DFT results

Within PBE, TbPr2MnB7 (Cmcm) is found to have a heat of formation of -0.41 eV per atom.
In<sub>5</sub>Al<sub>3</sub>N<sub>8</sub> (C2/m) was studied in PBEsol, where its volume per atom equals 11.0 Å³ per atom.